Computed values

1. solution-phase equilibrium [MnCl(H2O)5]⁺ ⇄ [MnCl(OH)(H2O)4] + H⁺ (solvent: water): LC-ωPBE-D3(BJ)/SMD//B3LYP-D4 with no outer waters and a literature proton hydration energy (remark: the same calculation in ωB97M-V/SMD missed its lab check; the method's mean absolute error on like measurements is 4.1 log units; a structure keeps a stray imaginary mode) pKa at 25 °C 16.2
2. aqueous deprotonation C4H5O5⁻ → C4H4O5²⁻ + H⁺, ligand, in any protonation state: L-malate: ωB97M-V/SMD//B3LYP-D4 with 12 explicit outer waters plus a DLPNO-CCSD(T) correction found without them (remark: the method's mean absolute error on like measurements is 1.0 log units) pKa at 25 °C 4.0
3. the aqueous equilibrium [Cr(HO2)2(H2O)4]⁺ ⇌ [Cr(HO2)2(OH)(H2O)3] + H⁺, ligand, in any protonation state: peroxide: ωB97M-V/C-PCM//B3LYP-D4 with no outer waters and a literature proton hydration energy (remark: the same calculation in ωB97M-V/SMD missed its lab check) pKa at 25 °C 2.0
4. the aqueous equilibrium [Ni(SO4)(H2O)5] ⇌ [Ni(SO4)(OH)(H2O)4]⁻ + H⁺, ligand, in any protonation state: sulfate: LC-ωPBE-D3(BJ)/SMD//B3LYP-D4 with no outer waters and a literature proton hydration energy (remark: the same calculation in ωB97M-V/SMD missed its lab check; the method's mean absolute error on like measurements is 4.1 log units) pKa at 25 °C 15.1